{"formula": "RbLiCdTe2", "sg": "I-4m2", "case": "on the lattice of RbLiMgTe2", "xc": "r2SCAN meta-GGA", "calculated minimum vertical band gap [eV]": 1.944}
{"formula": "Cd2Zn2STe3", "sg": "P3m1", "xc": "HSE06 hybrid DFT", "calculated minimum vertical band gap [eV]": 0.909}